First-principles data

Task: estimate the SevenNet-0 (machine-learned potential) result for SSe₂Te₂Zn₅(112̄0) in No. 160 (t_film = 6.2 Å).
Answer: γ_surf 0.25 J/m2

Task: estimate the PET-OMat-S (machine-learned potential) result for Al₂AsP(112̄0) in No. 160 (t_film = 11.8 Å).
Answer: γ_surf 0.77 J/m2

Task: estimate the PBEsol result for the (101) surface of RuNiSi4 in P4/mmm (9.5 Å film).
Answer: γ_surf 1.40 J/m2

Q: What does EAM (force field) give for the (111) surface of Co in Fm-3m (14.2 Å film)?
A: The γ_surf is 1.95 J/m2.
Experiment gives Co (Fm-3m) a mean surface energy of 1.95 J/m² (solid at melting point).

Q: What does LDA give for the (11-20) surface of Ga3AlN4 in P3m1 (4.7 Å film) (remark: doubtful: it includes the strain energy of another functional's geometry)?
A: The γ_surf is 2.25 J/m2.

Q: What does PBEsol give for corundum-type Ga₂O₃(0001) (t_film = 6.7 Å)?
A: The γ_surf is 1.04 J/m2.

Q: What does PBE+D3(BJ) give for the (001) surface of GeO2 in I41/amd (6.8 Å film) (remark: doubtful: it includes the strain energy of another functional's geometry)?
A: The γ_surf is 1.92 J/m2.

Task: estimate the WC result for the (11-20) surface of delta-WN in P-6m2 (8.6 Å film) (remark: doubtful: it includes the strain energy of another functional's geometry).
Answer: γ_surf 2.01 J/m2

Task: estimate the LAK result for monoclinic BLiO₂(010) (t_film = 6.6 Å) (remark: doubtful: it includes the strain energy of another functional's geometry).
Answer: γ_surf 0.78 J/m2

Task: estimate the PW91 result for O₄RuW(100) in No. 65 (t_film = 6.8 Å) (remark: doubtful: it includes the strain energy of another functional's geometry).
Answer: γ_surf 1.09 J/m2

Task: estimate the LDA result for rock-salt PbSe(001) (t_film = 9.3 Å).
Answer: γ_surf 0.37 J/m2

Q: What does PBE+rVV10L give for the (100) surface of GaAl5 in C2/m (6.0 Å film) (remark: doubtful: it includes the strain energy of another functional's geometry)?
A: The γ_surf is 1.10 J/m2.

Task: estimate the PET-OMat-S (machine-learned potential) result for wurtzite GaP(101̄0) in No. 186 (t_film = 13.5 Å).
Answer: γ_surf 0.65 J/m2
Experiment gives GaP (zinc-blende, F-43m) a surface energy of 1.9 J/m² ((110) face).

Q: What does PBE give for face-centered cubic Au(111) (t_film = 7.0 Å) (remark: doubtful: it includes the strain energy of another functional's geometry)?
A: The γ_surf is 0.58 J/m2.
Measurements on Au (Fm-3m) find a mean surface energy of 1.4 J/m² (solid-vapor).

Task: estimate the PET-OMat-S (machine-learned potential) result for Sc₂SeTe₂(112̄0) in No. 187 (t_film = 6.5 Å).
Answer: γ_surf 0.54 J/m2

Q: What does r²SCAN give for the (010) surface of Ru3NiPt2Al6 in Cmmm (19.2 Å film)?
A: The γ_surf is 1.89 J/m2.